Calculations on zirconium gallium carbide (Zr2GaC) (space group R-3m) with r2SCAN yield an electronic density of states near the Fermi level (within about 0.2 eV) of 0.306 states/eV per atom, a mean Fermi velocity ⟨vF⟩ of 5.757 10⁵ m/s, a free-carrier plasma energy averaged over all directions of 4.214 eV, an unscreened plasma energy in the basal plane of 4.780 eV, a Drude plasma frequency for light polarized along c of 2.752 eV and an orientationally averaged ρλ figure of merit of 17.36 10⁻¹⁶ Ω m².
Calculations on intermetallic NiAuAg2 (space group R3m) with AM05 yield an electronic density of states near the Fermi level (within about 0.2 eV) of 0.626 states/eV per atom, a mean Fermi velocity ⟨vF⟩ of 4.987 10⁵ m/s, a spin polarization ratio near the Fermi energy of -31.11 % and a maximum spin magnetic moment on a single atom of 0.283 Bohr magnetons.
With HSE03, we obtain for ZnPd2Cu (space group Fm-3m) (+0.8% biaxial strain in the (110) plane) an electronic density of states near the Fermi level (within about 0.2 eV) of 0.129 states/eV per atom, an E(ε) − E(0) of 1.380 meV per atom and a mean in-plane normal stress in the tension-positive convention of 1.975 GPa.
Calculations on WAl2 (space group Cmcm) with LDA yield an electronic density of states near the Fermi level (within about 0.2 eV) of 0.270 states/eV per atom.
With vdW-DF2, we obtain for sodium copper tin chloride (Na2CuSnCl6) (space group R3) an electronic density of states near the Fermi level (within about 0.2 eV) of 0.309 states/eV per atom.
Calculations on BaPtGe3 (space group I4mm) with r2SCAN yield an electronic density of states near the Fermi level (within about 0.2 eV) of 0.332 states/eV per atom.
With HSE06, we obtain for MnFe2Si (space group Fm-3m) (+1.2% shear strain between [110] and [001]) (remark: doubtful: the cells may be in different spin or electronic states, so their differences needn't come from the stated change) an electronic density of states near the Fermi level (within about 0.2 eV) of 0.383 states/eV per atom, a spin polarization ratio near the Fermi energy of -32.72 %, a maximum spin magnetic moment on a single atom of 3.728 Bohr magnetons, an E(ε) − E(0) of -74.61 meV per atom and a shear stress τ of -6.375 GPa.
With PBEsol, we obtain for intermetallic MgTiRuIr (space group F-43m) ((111) biaxial strain, ε∥ = +2%, ε⊥ = 0) an electronic density of states near the Fermi level (within about 0.2 eV) of 0.732 states/eV per atom, a mean Fermi velocity ⟨vF⟩ of 4.288 10⁵ m/s, an E(ε) − E(0) of 15.48 meV per atom and a mean in-plane normal stress in the tension-positive convention of 8.222 GPa.
Calculations on CaYC4 (space group Cmmm) (+2% uniaxial strain along [001]) with r2SCAN+D3(BJ) yield an electronic density of states near the Fermi level (within about 0.2 eV) of 0.147 states/eV per atom, an E(ε) − E(0) of 2.914 meV per atom and a σ_uniaxial (tensile > 0) of 3.080 GPa.
Calculations on intermetallic CaScZn4 (space group F-43m) with r2SCAN yield an electronic density of states near the Fermi level (within about 0.2 eV) of 0.457 states/eV per atom, a free-carrier plasma energy averaged over all directions of 4.938 eV and an orientationally averaged ρλ figure of merit of 12.49 10⁻¹⁶ Ω m².
With r2SCAN, we obtain for intermetallic Nb3Ti2Mo4 (space group P-3m1) (remark: doubtful) an electronic density of states near the Fermi level (within about 0.2 eV) of 0.995 states/eV per atom.
With r2SCAN, we obtain for Pt3Ni3Ge2Si (space group P-62m) an electronic density of states near the Fermi level (within about 0.2 eV) of 0.274 states/eV per atom.
With mBEEF, we obtain for intermetallic TiTa2Nb5 (space group I4/mmm) (with the lattice vectors of TiTa2W5) an electronic density of states near the Fermi level (within about 0.2 eV) of 1.307 states/eV per atom.
With OFR2, we obtain for strontium titanium aluminum oxide (Sr2TiAlO6) (space group Fm-3m) an electronic density of states near the Fermi level (within about 0.2 eV) of 0.438 states/eV per atom.
With r2SCAN, we obtain for CrCuTe4 (space group P2/m) (-1.5% biaxial strain in the (100) plane) an electronic density of states near the Fermi level (within about 0.2 eV) of 0.300 states/eV per atom, a spin polarization ratio near the Fermi energy of -28.39 %, a maximum spin magnetic moment on a single atom of 3.124 Bohr magnetons, an E(ε) − E(0) of 3.574 meV per atom and a mean in-plane normal stress in the tension-positive convention of -1.381 GPa.
With LDA, we obtain for intermetallic HfNbMo2 (space group Fm-3m) an electronic density of states near the Fermi level (within about 0.2 eV) of 1.044 states/eV per atom and a mean Fermi velocity ⟨vF⟩ of 5.647 10⁵ m/s.
With LDA, we obtain for intermetallic TiIrRhPb (space group I-4m2) an electronic density of states near the Fermi level (within about 0.2 eV) of 0.476 states/eV per atom and a mean Fermi velocity ⟨vF⟩ of 2.652 10⁵ m/s.
Calculations on indium gold antimonide (InAu2Sb) (space group Pm) (-1.5% uniaxial strain parallel to [010]) with HSE06 (remark: doubtful: it relaxed to a cell whose proportions differ from the given one's by over 8%) yield an electronic density of states near the Fermi level (within about 0.2 eV) of 0.316 states/eV per atom, a mean Fermi velocity ⟨vF⟩ of 10.35 10⁵ m/s, an E(ε) − E(0) of 0.668 meV per atom and a σ_uniaxial (tensile > 0) of -0.495 GPa.
Calculations on cadmium tin arsenide (CdSn2As2) (space group R-3m) (under +3% shear between [11-20] and [1-100]) with TM yield an electronic density of states near the Fermi level (within about 0.2 eV) of 0.290 states/eV per atom.
Calculations on Mo3S2Se2Te2 (space group P3m1) with TM yield an electronic density of states near the Fermi level (within about 0.2 eV) of 0.400 states/eV per atom.
Calculations on AgBi2AsS2 (space group I-4m2) (at 1 GPa) with WC yield an electronic density of states near the Fermi level (within about 0.2 eV) of 0.275 states/eV per atom.
Calculations on Ru6Ge2Si (space group P-6) (on the lattice of Pd6Ge2Si) with r2SCAN yield an electronic density of states near the Fermi level (within about 0.2 eV) of 1.131 states/eV per atom.
Calculations on silver oxide (AgO) (space group P42/mmc) with r2SCAN yield an electronic density of states near the Fermi level (within about 0.2 eV) of 0.436 states/eV per atom, a mean Fermi velocity ⟨vF⟩ of 3.564 10⁵ m/s, a free-carrier plasma energy averaged over all directions of 3.328 eV, an unscreened plasma energy in the basal plane of 2.904 eV, a Drude plasma frequency for light polarized along c of 4.045 eV and an orientationally averaged ρλ figure of merit of 17.65 10⁻¹⁶ Ω m².
With r2SCAN, we obtain for intermetallic BaSr2CaPd (space group P4/mmm) an electronic density of states near the Fermi level (within about 0.2 eV) of 0.816 states/eV per atom, an orientationally averaged ρλ figure of merit of 30.52 10⁻¹⁶ Ω m², a bulk resistivity × MFP, basal plane of 36.69 10⁻¹⁶ Ω m² and a ρλ product along [001] of 22.84 10⁻¹⁶ Ω m².
Calculations on intermetallic PtPdAgGa (space group P4mm) with HSE06 yield an electronic density of states near the Fermi level (within about 0.2 eV) of 0.217 states/eV per atom and a mean Fermi velocity ⟨vF⟩ of 11.29 10⁵ m/s.
With TASK, we obtain for intermetallic CsAg5Bi2 (space group P3m1) an electronic density of states near the Fermi level (within about 0.2 eV) of 0.296 states/eV per atom.
Calculations on TiAg2 (space group Cmcm) with HSE06 (remark: not the ground state) yield an electronic density of states near the Fermi level (within about 0.2 eV) of 0.364 states/eV per atom, a spin polarization ratio near the Fermi energy of 9.33 % and a maximum spin magnetic moment on a single atom of 0.788 Bohr magnetons.
Calculations on intermetallic SrCd2Ga2 (space group I4/mmm) with HSE06 yield an electronic density of states near the Fermi level (within about 0.2 eV) of 0.327 states/eV per atom.
Calculations on C11b Ti2Pd (biaxially strained by -1.5% in the (110) plane) with PBEsol yield an electronic density of states near the Fermi level (within about 0.2 eV) of 0.599 states/eV per atom, a mean Fermi velocity ⟨vF⟩ of 4.273 10⁵ m/s, an E(ε) − E(0) of 5.466 meV per atom and a mean in-plane normal stress in the tension-positive convention of -3.978 GPa.
Calculations on InMg (space group P4/mmm) with r2SCAN yield an electronic density of states near the Fermi level (within about 0.2 eV) of 0.363 states/eV per atom.
With OFR2, we obtain for molybdenum gallium boride (MoGaB4) (space group P6/mmm) (remark: doubtful: it relaxed to a cell whose proportions differ from the given one's by over 8%) an electronic density of states near the Fermi level (within about 0.2 eV) of 0.286 states/eV per atom.
With PBEsol, we obtain for Ti3AlC2N2 (space group P3m1) an electronic density of states near the Fermi level (within about 0.2 eV) of 0.309 states/eV per atom, a Hill-averaged shear modulus GH of 82.76 GPa, a VRH Young's modulus of 219.9 GPa, a C11 of 281.8 GPa, a C12 of 217.8 GPa and a C13 of 116.7 GPa.